formula	space group	system	functional	remark	result	measured
HNiS2	Pmn21	keeping the HRhS2 lattice	r²SCAN+D3(BJ)	-	calculated energy gap 0.00 eV	-
O1-NiO2	P-3m1	+3% uniaxial strain along [0001]	r²SCAN+D3(BJ)	-	directionally averaged hole effective mass (harmonic mean) 3.410 m_0; total energy per atom referenced to zero strain 0.890 meV atom⁻¹; σ (uniaxial, tension positive) 0.920 GPa	-
intermetallic Co3NiAl2	Cm	-1.6% (100) biaxial strain	HSEsol	-	density of states within about 0.2 eV of the Fermi energy 0.283 states/eV per atom; spin polarisation in the vicinity of the Fermi level -16.39 %; maximum local spin moment 1.790 μ_B	-
C7BrF4N	Pna21	under an applied pressure of 2 GPa	rVV10	-	conduction-band effective mass 2.72 m_0	-
MgZn3S2Se2	Pmm2	-	HSE12s	-	elastic Debye temperature θ_D 307.6 K	-
hafnium tin zirconium sulfide HfSn2ZrS8	C2/m	-	HSE06	doubtful: it includes the strain energy of another functional's geometry	formation energy from the elements -1.01 eV atom⁻¹	-
Na3Ag3Zn2NiO6	P31m	-	r2SCAN	-	volume 13.2 Å³/atom	-
scandium hafnium zirconium nitride Sc2Hf5ZrN8	I4/mmm	under an applied pressure of 6 GPa	vdW-DF3-opt2	-	calculated energy gap 0.00 eV	-
intermetallic Nb2WMo	P4/mmm	-	PET-OMat-S (machine-learned potential)	without LO-TO splitting	ω_max(Γ) 253 1/cm	-
orthorhombic BaTiO3	-	-	HSE06+BSE	-	lowest direct exciton binding energy 0.458 eV; lowest bright exciton energy 3.915 eV; real part of the complex refractive index at 589 nm with excitonic effects 2.377	refractive index 2.395 (orthorhombic, at 589 nm, least principal value)
α-MoB2	P6/mmm	+1% uniaxial strain along [1-100], other dimensions held	HSE06	-	calculated energy gap 0.00 eV	unstrained MoB2 (hexagonal, P6/mmm): band gap 0 eV (metallic, no gap)
lanthanum gallium aluminum germanide La2GaAl2Ge	P-6m2	-	r2SCAN	-	density of states within about 0.2 eV of the Fermi energy 0.399 states/eV per atom	-